Calculated properties

## 2H-tungsten disulfide, C-C pair (C_S–C_S), 2H polytype, at the measured lattice, charge 0, atom: S with 3 W at 2.40 Å, 3.2 Å from the defect
r2SCAN ΔSCF results
remark: such values missed their lab check, which had only other elements
S 2p binding energy shift with respect to the pristine bulk: -0.22 eV
initial-state component of the sulfur 2p XPS chemical shift, referenced to the defect-free host: -0.17 eV
final-state relaxation contribution to the S 2p BE shift from the perfect-lattice value: -0.05 eV

## gaseous RuO3F, name: fluorotrioxoruthenium
binary-encounter-Bethe (BEB) theory on Hartree-Fock orbitals with an ωB97M-V threshold results
remark: not checked against measurements; its ionization threshold is unsure; Hartree-Fock's electronic state may differ from DFT's
total ionization cross section at an incident electron energy of 100 eV: 7.92 Å²
total ionization cross section at an incident electron energy of 200 eV: 7.27 Å²
total ionization cross section at an incident electron energy of 500 eV: 4.79 Å²
total ionization cross section at an incident electron energy of 1000 eV: 3.05 Å²

## hydroxylated α-Al2O3(0001) (15.3 bridging OH/nm²), band of the O-H stretch of hydrogen-bonded OH bonded to two Al (the higher in wavenumber of 2 such; one mode per cell) at the reacting site after the step O-H* + SiMe3(NMe2) → O-SiMe3* + HNMe2, 1.4 nm² per periodic cell
r2SCAN+rVV10 results
remark: such values missed their lab check in r2SCAN+rVV10; the product may have lower forms
harmonic frequency: 3779 1/cm
ν̃_harm with H replaced by ²H: 2752 1/cm

## gas-phase dissociation Zr(NMe2)(OH)2 → Zr(OH)2 + NMe2
CCSD(T)//ωB97X-D3(BJ) results
remark: not checked against measurements; a ground state's spin is unsure
bond cleavage energy at 0 K: 4.17 eV